Q: What does r2SCAN meta-GGA give for Zn substituting for Tl in TlBr (P63/mmc) (1 in 18)?
A: The net spin moment of the cell is 1 μB and the largest spin moment on one atom is 0.188 μB.

Task: estimate the r2SCAN meta-GGA result for Sb_{Se} in wurtzite MgSe (P6₃mc) (1 in 24).
Answer: net spin moment of the cell 1 μB and largest spin moment on one atom 0.349 μB

Task: estimate the SOGGA11-X result for Sb_{Ru} in hexagonal perovskite NaBa₃Ru₂O₉ (1 in 4) (remark: not the ground state).
Answer: net spin moment of the cell 7 μB and largest spin moment on one atom 1.763 μB

Q: What does r2SCAN meta-GGA give for C_{N} (site 3 of 5) in YSc₇N₈ (P4/mmm) (12.5% C) (remark: doubtful)?
A: The net spin moment of the cell is 0.165 μB and the largest spin moment on one atom is 0.079 μB.

Q: What does HSE06 hybrid DFT give for v_{O}× (site 3 of 4) in BaLaNiBiO₆ (Cm) (30-atom cell) (remark: doubtful: the cells may be in different spin or electronic states, so their differences needn't come from the stated change)?
A: The net spin moment of the cell is 6 μB.

Task: estimate the optPBE-vdW result for Sc substituting for Cd in chalcopyrite CdGeP2 (I-42d) (1 in 8) (remark: doubtful).
Answer: net spin moment of the cell 0.405 μB and largest spin moment on one atom 0.134 μB

Task: estimate the DFT (PBEsol) result for Cd_{Na} in NaTl₂MnCl₆ (I4/m) (1 in 5).
Answer: net spin moment of the cell 21 μB and largest spin moment on one atom 3.743 μB

Q: What does optB88-vdW give for Zn_{Si} (site 1 of 2) in FeSi₂ (Cmce) (1 in 16) (remark: doubtful: the moment doesn't fit the electron count, so bands are partly filled on this k-mesh)?
A: The net spin moment of the cell is 1.046 μB and the largest spin moment on one atom is 0.611 μB.

Task: estimate the r2SCAN+D3(BJ) result for Cu_{Si} in orthorhombic SiS₂ (1 in 12).
Answer: net spin moment of the cell 1 μB and largest spin moment on one atom 0.202 μB

Q: What does r2SCAN+rVV10 give for Pb_{Bi} in BiTeO₃I (P2₁/c) (1 in 4) (remark: doubtful)?
A: The net spin moment of the cell is 0.391 μB and the largest spin moment on one atom is 0.288 μB.

Task: estimate the r2SCAN meta-GGA result for Ti_{Bi} in BaCuBiTe₃ (P-1) (1 in 6).
Answer: net spin moment of the cell 1 μB and largest spin moment on one atom 1.006 μB

Task: estimate the TASK result for Ta_{Ti} in TiMoSTe₃ (P3m1) (1 in 4) (remark: doubtful: the moment doesn't fit the electron count, so bands are partly filled on this k-mesh).
Answer: net spin moment of the cell 1.165 μB and largest spin moment on one atom 0.271 μB

Q: What does DFT (PBEsol) give for W_{Ag} in orthorhombic AgCNS (Pnnm) (12.5% W) (remark: doubtful)?
A: The net spin moment of the cell is 1 μB and the largest spin moment on one atom is 0.251 μB.

Task: estimate the DFT-LDA result for Ag_{Zn} (site 3 of 4) in BeZn₄S₃Te₂ (R3m) (25% Ag) (remark: doubtful).
Answer: net spin moment of the cell 0.102 μB and largest spin moment on one atom 0.047 μB

Q: What does vdW-DF-cx+U+SOC give for Pd_{Cu} in 2H-CuAlO₂ (P6₃/mmc) (1 in 8)?
A: The net spin moment of the cell is 0.989 μB, the largest spin moment on one atom is 0.385 μB and the largest orbital moment on one atom, in size is 0.029 μB.

Q: What does DFT-LDA give for Bi_{Ge} in GeO₂ (Ima2) (1 in 12)?
A: The net spin moment of the cell is 1 μB and the largest spin moment on one atom is 0.345 μB.

Q: What does DFT-LDA give for Sb substituting for S (next to 1 Pt and 2 Zr) in ZrPt2S2Se4 (Cm) (12.5% Sb) (remark: doubtful)?
A: The net spin moment of the cell is 0.015 μB and the largest spin moment on one atom is 0.003 μB.

Q: What does PBEsol+SOC give for N_{O} (site 2 of 4) in SrCaU₂O₈ (P2/m) (1 in 16)?
A: The net spin moment of the cell is 0.964 μB, the largest spin moment on one atom is 0.446 μB and the largest orbital moment on one atom, in size is 0.086 μB.

Task: estimate the r2SCAN meta-GGA result for Ge substituting for I in CsIO3 (Pmn21) (1 in 6).
Answer: net spin moment of the cell 1 μB and largest spin moment on one atom 0.236 μB

Task: estimate the r2SCAN meta-GGA result for a neutral F interstitial in SrGeF6 (R-3) (32-atom cell).
Answer: net spin moment of the cell 1 μB and largest spin moment on one atom 0.675 μB

Task: estimate the DFT (PBEsol) result for v_{Al}× in RbAlC₂O₆ (R-3) (40-atom cell).
Answer: net spin moment of the cell 3 μB and largest spin moment on one atom 0.196 μB

Q: What does DFT (PBEsol) give for P_{O} (site 2 of 4) in bronze-phase TiO₂ (1 in 24)?
A: The net spin moment of the cell is 1 μB and the largest spin moment on one atom is 0.304 μB.

Task: estimate the DFT-LDA result for Ge_{P} (site 2 of 2) in CsSiP₂O₇F (P2₁) (1 in 8).
Answer: net spin moment of the cell 0.985 μB and largest spin moment on one atom 0.594 μB

Task: estimate the mBEEF result for Gd_{V} in zircon-type LaVO₄ (1 in 6).
Answer: net spin moment of the cell 7 μB and largest spin moment on one atom 6.643 μB